When CaIr$_{4}$Zn$_{8}$ [I4/mmm] is calculated with optB88-vdW, the density of states within about 0.4 eV of the Fermi level is 0.358 states/eV per atom. When C15 NbCr2 [Fd-3m] is calculated with SCAN, the density of states within about 0.4 eV of the Fermi level is 1.039 states/eV per atom.